DFT results

We ran HSE06 (relaxed in HSE06) on H interstitial defect in a low-density amorphous InGaZnO4 network (5.53 g cm⁻³) (168-atom sample no. 3, Fermi level at the conduction band minimum, against ½H2) (remark: a learned potential made the glass; not checked against measurements; includes a lasting rearrangement of the glass) and found that its most-stable-site formation energy (charge -1, OH plus two adjacent trapped electrons) is -0.04 eV. We ran rev-vdW-DF2//r2SCAN+rVV10 on the reaction O-SiH(NMe2)2* + OH → O-Si(NMe2)2(OH)* + H (ligand's substitution by a radical; following O-H* + SiH(NMe2)3 → O-SiH(NMe2)2* + HNMe2; the grafted Si is bonded to one O of the surface) on hydroxylated α-cristobalite SiO2(101) with 4.9 single silanols per nm² (1.63 nm² cell) (remark: not checked against measurements; a higher saddle may lie on the way; depends on whether the radical takes a hydrogen bond) and found that its ΔETS with reactants at infinite separation as reference is -1.78 eV, its Eb,rev referenced to the adsorbed products is 0.00 eV and its maximum uphill energy along the full pathway through desorption, from any state to any later one is 0.27 eV.